With RPBE+D3, we obtain for ordered Na₀.₅Li₁.₅CO₃ (C2/m, #12) (remark: doubtful: it includes the strain energy of another functional's geometry) an E_mix (ref. Na₂CO₃ and Li₂CO₃, both C2/m) of 53.80 meV/atom.